Q: What does HSE06 hybrid DFT give for the (100) surface plane of Sc-Pd-Ag compound Sc2Pd2Ag (P4/mbm) (7.3 Å thick film)?
A: The work function is 3.23 eV.

Q: What does HSE06 hybrid DFT give for the (110) surface plane of Mo-Ru-Ni compound MoRu2Ni2 (I4mm) (7.4 Å thick film)?
A: The work function is 4.68 eV.